First-principles data

At the PBEsol level, KAsHf2O6 (space group Amm2, no. 38) (6 GPa) shows a mean atomic volume of 13.2 Å³/atom.
According to LDA, W4Ru2CoCu (space group Amm2, no. 38) (+2% uniaxial strain parallel to [001]) has an average DOS within approximately ±0.2 eV of the Fermi level of 0.761 states/eV per atom.